Calculated properties

r2SCAN+U predicts that V4O9F2 [I4mm, tetragonal] has a magnetization M of 0.00 μ_B/atom.

r2SCAN+U gives CoTaO4 [P2/c, monoclinic] an E_f of -2.31 eV atom⁻¹.